{"formula": "Ca3Ir4Sn4", "sg": "I-43m", "xc": "r2SCAN meta-GGA", "L*": 70, "CIELAB a*": -2, "color parameter b*": 4, "metric chroma C*_ab": 4}
{"formula": "Co₂PdSe₄", "sg": "C2/m", "xc": "r2SCAN meta-GGA", "worst-axis resistivity scaling figure of merit ρ_0 × λ [×10⁻¹⁶ Ω m²]": 35.3}